{"formula": "Al₂CdO₄", "sg": "P-42m, no. 111", "case": "constrained to the CdGa₂O₄ lattice", "xc": "DD-r2SCANH", "theoretical energy gap [eV]": 5.13}
{"formula": "MoO₆W", "sg": "R3m, no. 160", "case": "(0001) biaxial strain, ε_∥ = -1.5%, ε_⊥ = 0", "xc": "vdW-DF-C09", "theoretical lowest direct bandgap [eV]": 1.899}
{"formula": "GeO₄Si", "sg": "I-4, no. 82", "xc": "DFT-HSE06", "remark": "doubtful", "orientationally averaged effective hole mass (harmonic average) [m_0]": 4.671}
{"formula": "Bi₂Ge₃Te₆", "sg": "R-3m, no. 166", "case": "+1.8% shear deformation between [1-100] and [0001]", "xc": "DFT-HSE06", "theoretical lowest direct bandgap [eV]": 1.008, "measured": "unstrained Bi2Ge3Te6 (R-3m): band gap = 0.24 eV (0 K)"}
{"formula": "Cu₄Pt₃", "sg": "R3m, no. 160", "case": "biaxially strained by -1% in the (0001) plane", "xc": "DFT-r2SCAN", "atomic volume [A^3/atom]": 13.2}
{"formula": "CuHg2AlTe4", "sg": "Pmn21", "case": "-3% uniaxial strain along [100]", "xc": "DFT-PBEsol", "onset of the high-absorption region (α ≥ 10/μm) [eV]": 1.665, "reflectivity R(λ = 589 nm) [%]": 40.35, "real refractive index (589 nm)": 4.028, "k at 589 nm": 1.316, "real refractive index (193 nm)": 1.317, "k at 193 nm": 2.124}
{"formula": "Ti3TaMn4", "sg": "Fmmm", "xc": "r2SCAN+rVV10", "formation energy per atom [eV/atom]": -0.13}
{"formula": "Co₃Pd₅Pt₂", "sg": "P4/mmm, no. 123", "xc": "optPBE-vdW", "atomic volume [A^3/atom]": 14.3}
{"formula": "ScVO3", "sg": "Pnma", "xc": "DFT-PBEsol", "maximum site-projected spin moment [Bohr magnetons]": 1.506}
{"formula": "As₂BaO₆", "sg": "C2/c, no. 15", "case": "+0.75% axial strain in the [001] direction", "xc": "DFT-r2SCAN", "elastic strain energy [meV/atom]": 0.277, "uniaxial tensile stress (negative in compression) [GPa]": 1.001}
{"formula": "Au₃CoSn₃", "sg": "R-3, no. 148", "xc": "DFT-HSE06", "formation energy per atom [eV/atom]": -0.01}
{"formula": "alpha-PbO2-type SnO2", "sg": "Pbcn", "case": "-3% biaxial strain in the (100) plane", "xc": "DFT-PBEsol", "CBM effective mass [m_0]": 0.18, "measured": "unstrained SnO2 (P42/mnm): electron mass = 0.3 m_e (density-of-states)"}